Calculated properties

DFT (r2SCAN) run on amorphous InGaZnO4, nearest metal to an H on metal at an O vacancy holding two H (charge 0) (remark: such values missed their lab check; a learned potential made the glass; some sites aren't minima in HSE06; some sites include a lasting rearrangement of the glass) finished: size of the quadrupole coupling C_Q of ⁶⁷Zn (mean over 14 sites where that is Zn) = 18.1 MHz, size of the quadrupole coupling C_Q of ⁶⁷Zn (lowest of 14 sites where that is Zn) = 11.0 MHz, size of the quadrupole coupling C_Q of ⁶⁷Zn (highest of 14 sites where that is Zn) = 33.9 MHz, scatter (1σ) of the size of the quadrupole coupling C_Q of ⁶⁷Zn (over 14 sites where that is Zn) = 6.9 MHz, size of the quadrupole coupling C_Q of ⁶⁷Zn (mean over the 8 sites where it's bonded to 3 O and 1 H) = 19.0 MHz, size of the quadrupole coupling C_Q of ⁶⁷Zn (mean over the 3 sites where it's bonded to 4 O and 1 H) = 14.1 MHz